Calculated properties

* Ge on Si's site near the interface of SiO2 on Si0.75Ge0.25(001) strained to Si, 1.8 Å into the amorphous SiO2 from interface 2, at a site bonded to 4 O: TASK (remark: one site in one model; shallow levels aren't counted) stable charge state q for EF anywhere in the Si0.75Ge0.25 band gap 0.00 e